Calculated properties

| crystal | space group | case | functional | remark | magnetization M [μ_B/atom] |
|---|---|---|---|---|---|
| BaSr3Co4F16 | Cm | - | r2SCAN | - | 0.50 |
| MnAu | Pm3̄m | - | r2SCAN | not the ground state | 2.16 |
| CaMnCo₁₀ | P6/mmm | - | PBE | - | 1.74 |
| NaLi3Mn4O8 | C2/m | - | r2SCAN | - | 0.00 |
| K₂CuMnF₆ | Fm3̄m | - | PW91 | - | 0.40 |
| W₂CoAl₅ | P4/mmm | - | PBEsol | - | 0.20 |
| YMnCo | Imma | - | vdW-DF-C09 | - | 0.79 |
| Cu₂ZnPbO₄ | P3̄m1 | - | PBE+U | - | 0.00 |
| Mn₂OTe | P6̄m2 | - | HSE06 | - | 0.00 |
| Nb₃NiSe₆ | P6₃22 | - | SCAN | not the ground state | 0.15 |
| Ba₂FeNbO₆ | Amm2 | spins alternating (001) planes | PBE | - | 0.00 |
| VTiNbO₆ | Cm | - | revPBE | - | 0.22 |
| SrFe₂TiO₆ | P4/mmm | - | LDA | doubtful | 0.49 |
| Ca₂Cr₂O₅ | Pbam | - | optB88-vdW | not the ground state | 0.67 |
| Gd₃CSb | Pm3̄m | +6.75% shear strain between [110] and [001] | PBE | - | 4.30 |
| Fe₂Mn₃V₄O₁₈ | P1̄ | - | r2SCAN | - | 0.04 |